DFT results

r²SCAN run on amorphous In-Ga-Zn-O (In:Ga:Zn = 1:3:2), O atom (bonded to 1 In and 2 Ga; 2.85 Å from the defect) at an O vacancy with one H 2.2 Å away (charge -1; as H on metal; the missing O was bonded to 3 Ga; the metals nearest to the vacant site are Ga at 1.6 Å, Ga at 1.6 Å, Ga at 2.5 Å, Ga at 3.2 Å and Ga at 3.3 Å) (remark: not checked against measurements; a learned potential made the glass; metals trap two of the electrons, and in HSE06 such forms are almost never as stable as charge +1; without the cell's charged background, about 0.2 eV higher per unit of positive charge; with the core hole its sign may differ) finished: O 1s XPS binding energy shift (initial-state approximation) referenced to the mean of all O sites in the defect-free film = 0.06 eV, ΔE_B(O 1s, initial state) with respect to the same site in the defect-free cell = -0.27 eV
PBE0-D3(BJ)//ωB97X-D3(BJ) run on gas-phase ion-pair formation e⁻ + Ti(NHtBu)(OMe)3 → Ti(NHtBu)(OMe)2⁺ + OCH3⁻ + e⁻ (remark: not checked against measurements) finished: thermodynamic threshold (T = 0 K) = 8.74 eV
HISS run on SiO2/GaN(1-100) interface with a nearby oxygen vacancy, interface 1, depth 2.3 Å into a-SiO2, 2 silicon neighbors (remark: one site in one model; the same calculation in HSE06 missed its lab check) finished: effective correlation energy U for defect charge q = +1 = -0.92 eV
PBE0-D3(BJ) on r²SCAN+rVV10 geometries run on hybrid organosilica glass (SiCOH) with CH2 substituted for one in four bridging oxygens (simulation cell Si32C16O48H32), reaction Si-C + H2S → Si-SH + H-C of one molecule with one Si-C bond, a single 1.87 Å bond, picked for its low TS energy, between the attacked Si (bound to 2 O, 2 C) and the leaving C (bound to 2 H, 2 Si, angles to the bond 109°, 110°, 111°) (remark: barely checked against measurements; the glass is a bond-switching model; probably about 0.2 eV too low, to judge by coupled cluster on molecules) finished: barrier height ΔE‡ relative to the infinitely separated molecule and glass = 1.84 eV, activation barrier ΔE‡ referenced to the molecule's most stable precursor state at the bond = 2.46 eV
r²SCAN+rVV10 run on rock-salt MgO with 4 Al for Mg and 2 Mg vacancies in 16 formula units, lowest arrangement found, stress-free, space group C2/m, pseudocubic axes a ≤ b ≤ c (remark: this method missed its lab check) finished: soft-mode frequency (E ∥ a) = 147 cm^-1, soft-mode frequency (E ∥ b) = 298 cm^-1, soft TO mode frequency for E ∥ c = 261 cm^-1, soft-mode fraction of the ionic dielectric tensor component ε_ion,aa = 0.78, proportion of the ionic dielectric response along b arising from the soft phonon = 0.11, soft-mode share of the c-axis lattice permittivity = 0.16
RPBE at r²SCAN's lattice run on β-Ga2O3 in C2/m, C on O's site next to Si on Ga's site, charge 0, at a 3-fold site of O and a 4-fold site of Ga, C1 symmetry, local vibrational mode: the 2nd highest of 4 (remark: its lab check passed, but had no case like this; may lie within the host's longitudinal optical band) finished: ν_harm = 834 cm^-1
r²SCAN run on amorphous In-Ga mixed oxide with a molar In-to-Ga ratio of 1:1, O atom (bonded to 3 In; 3.53 Å from the defect) at an O vacancy holding one H (charge -1; as H on metal; the missing O was bonded to 3 In and 1 Ga; nearest metals Ga at 1.5 Å, In at 2.4 Å, In at 2.4 Å, In at 2.5 Å and Ga at 3.6 Å) (remark: such values missed their lab check; a learned potential made the glass; it may ionize in a larger cell; metals trap two of the electrons, and in HSE06 such forms are almost never as stable as charge +1) finished: NQCC C_Q for ¹⁷O = 3.28 MHz, EFG asymmetry parameter η = 0.86
r²SCAN run on a Ge vacancy near the interface of SiO2 on Si0.75Ge0.25(110) strained to Si, 2.9 Å into the Si0.75Ge0.25 from interface 1, at a site bonded to 1 Ge + 3 Si, Fermi level at the VBM of Si0.75Ge0.25, against Ge (remark: one site in one model; not checked against measurements) finished: formation energy for a defect charge of -1 = 3.74 eV, formation energy for a defect charge of -2 = 4.29 eV